First-principles data

ZrHf2SiO8 (space group Amm2)
functional: DFT (PBEsol)
formation energy per atom: -3.14 eV/atom

Zn2Mg3Se5 (space group Immm)
functional: rSCAN
remark: doubtful: it includes the strain energy of another functional's geometry
formation energy per atom: -1.07 eV/atom

Pt8GeSi7 (space group Pm)
functional: DFT (PBEsol)
formation energy per atom: -0.71 eV/atom

MgZn2-type Mg2Ba
functional: DFT (PBE)
formation energy per atom: -0.09 eV/atom
expt.: formation enthalpy = -6.4 kJ/mol, or -0.022 eV/atom (MgZn2 type (C14), 298 K)